Formula  Symmetry  Method  Remark  Magnetization M [μB/atom]
Ge1 Pd8  I4/mmm  r²SCAN+rVV10  -  0.00
O5 S1 Sn1  C2/c  r²SCAN+rVV10  -  0.00
La2Ni4ZnSi3  P4mm  r²SCAN  the magnetic order is undecided  0.08
Al1 Co2 Nd2  Immm  GGA-PBEsol  4f moments left out  0.00
R-diniobium pentoxide  C2/m  r²SCANh  -  0.00
Pb1 Te4 Y5  I4/m  r²SCAN  -  0.00
Ga2SiS  I-42d  r²SCAN+rVV10  -  0.00
defect chalcopyrite mercury selenogallate  -  r²SCANh  -  0.00
Na2 S3 Zr1  C2/m  r²SCAN+rVV10  -  0.00
Sc5 Se2 Si2  Cmce  r²SCAN  -  0.25
Fe2 O5 Sr2  Ima2  r²SCAN+U+rVV10  -  0.00
bismuth(III) selenite  P21/c  r²SCAN  -  0.00
Ba1 Cu1 Fe1 Lu1 O5  P4mm  r²SCAN  -  0.00
monazite-type strontium selenate  -  HSE06+D3  -  0.00
Cu1 Pd1 S3 Sb1  P212121  r²SCAN+rVV10  -  0.00
Hg2 Se3 Zn1  Imm2  r²SCAN+rVV10  -  0.00